Crystal; Space group; System; Method; Mode-averaged relative phonon linewidth ⟨Γ/ω⟩ (HSE06 + BTE, 300 K) [%]; Relative weight of the Wigner coherence term in κ_lat at room temperature (BTE with the HSE06 hybrid functional) [%]
FePt2TaO8; Immm; temperature: 300; Boltzmann equation in the hybrid HSE06; 1.13; 1.28